First-principles data

With PET-OMat-S (machine-learned potential), we obtain for ZrTa3Zn2 (Fmm2) an arithmetic mean of the Voigt and Reuss shear moduli of 65.45 GPa, a VRH Young's modulus of 172.1 GPa, a VRH Poisson's ratio of 0.314, a longitudinal sound speed in the polycrystalline material of 4.481 km s⁻¹, a speed of sound (shear waves, polycrystal) of 2.332 km s⁻¹ and a Debye characteristic temperature from elastic data of 298.7 K.
With MACE-MPA-0 (machine-learned potential), we obtain for Al1 P1 (P4_2/mnm) a volume of 21.6 A^3/atom.
Calculations on Al3 Nb1 Pd2 (P4/mmm) with PET-OMAD-S (machine-learned potential) yield a lowest Γ-point phonon frequency excluding acoustic modes (imaginary reported as negative) of 87.89 cm⁻¹.
Calculations on Hf1 Mn1 Pd1 Rh1 (F-43m) with OFR2 yield a volume of 15.7 A^3/atom.
Calculations on Ag1 Mg1 Sc2 (Fm-3m) with DFT (r2SCAN) yield a volume of 21.3 A^3/atom.
With DFT-PBEsol, we obtain for SnPbGe3Si3 (Pm) (remark: without LO-TO splitting) a highest-frequency Γ mode without LO–TO splitting of 386 cm⁻¹.
Calculations on Cd1 Mg1 S2 Se1 Zn1 (C2) with DFT (LDA) (remark: doubtful: it includes the strain energy of another functional's geometry) yield an energy of mixing ΔE_mix (reference states: MgCdZnS3 and MgCdZnSe3, both in space group Imm2) of 0.963 meV atom⁻¹.
Calculations on BeCuAgSiS4 (I-4) with DFT-PBEsol yield an orientationally averaged electronic relative permittivity ε_r,∞ of 7.216 and an orientationally averaged refractive index in the long-wavelength limit of 2.686.
With HISS, we obtain for Hf1 Nb1 Si1 (Ima2) (in the unit cell of HfWSi) a DOS within ~0.2 eV of E_F of 0.442 states/eV per atom.
Calculations on Ba1 F6 Na1 Rb2 (Fm-3m) with hybrid DFT (HSE06) yield a volume of 20.7 A^3/atom.
With DFT (r2SCAN), we obtain for Ag1 Al1 Ge1 Se4 (I-4) (remark: without LO-TO splitting) a highest-frequency Γ mode without LO–TO splitting of 362 cm⁻¹.
With DFT-PBEsol, we obtain for Al1 B1 Ga2 Sb4 (P-42m) a single-crystal elastic constant C44 of 44.25 GPa, a VRH Poisson's ratio of 0.255, an empirical Vickers hardness estimate of 5.414 GPa, a longitudinal sound speed in the polycrystalline material of 4.518 km s⁻¹, a speed of sound (shear waves, polycrystal) of 2.591 km s⁻¹ and a Debye characteristic temperature from elastic data of 289.9 K.
Calculations on La2CoRh2Ni (C2/m) with DFT (r2SCAN) yield a DOS within ~0.4 eV of E_F of 0.830 states/eV per atom, an arithmetic mean of the Voigt and Reuss shear moduli of 33.63 GPa, a VRH Young's modulus of 92.97 GPa, a maximum phonon frequency at Γ (simulation cell) of 233.3 cm⁻¹, an energy of mixing ΔE_mix (reference states: La2Rh3Ni and La2Co3Ni, both in space group R-3m) of 38.92 meV atom⁻¹ and a VRH Poisson's ratio of 0.382.
Calculations on C5 Cu1 Fe1 N6 O1 (I4mm) (+2.4% equibiaxial strain in (001)) with hybrid DFT (HSE06) yield a volume of 20.7 A^3/atom.
Calculations on Br1 Cl3 Fr6 H2 (Cm) with SG4 yield an orientationally averaged electronic relative permittivity ε_r,∞ of 2.773 and an orientationally averaged refractive index in the long-wavelength limit of 1.665.
With DFT-PBEsol, we obtain for Ca2 Ni1 Rh1 Zn1 (Cm) a calculated energy band gap of 0.00 eV.
With HISS, we obtain for Si1 Ta1 Zr1 (Fmmm) a volume of 17.2 A^3/atom.
Calculations on Au1 Li1 Pt1 Ti1 (I-4m2) (in the unit cell of TiPtAuCu) with DFT (r2SCAN) yield an intrinsic resistivity at 300 K of 30.5 μΩ·cm.
Calculations on ordered Ge0.6Si0.4 (Imm2) with DFT (LDA) yield a formation enthalpy of 0.02 eV/atom.
With TASK, we obtain for PNO2F6 (Cmmm) a calculated energy band gap of 3.81 eV.
With PET-MAD-S 1.6 (machine-learned potential), we obtain for Pt2 Sr1 Zn3 (P6/mmm) (under +1.12% shear between [11-20] and [1-100]) a lowest Γ-point phonon frequency excluding acoustic modes (imaginary reported as negative) of 87.43 cm⁻¹.
With PBEsol+SOC, we obtain for Ba2 Mn1 O6 Zr1 (Fm-3m) (remark: not the ground state) a magnetic moment of 0.30 μB/atom.
Calculations on Ca3 Cu1 Fe2 O6 (C2/m) with PBEsol+SOC (remark: doubtful: it includes the strain energy of another functional's geometry) yield an energy of mixing ΔE_mix (reference states: CaCuO2 and CaFeO2, both in space group P4/mmm) of -2.674 meV atom⁻¹.
With DFT (r2SCAN), we obtain for O8 Ta2 W1 (Cm) (+1.5% equibiaxial strain in (001)) (remark: without LO-TO splitting) a highest-frequency Γ mode without LO–TO splitting of 941 cm⁻¹.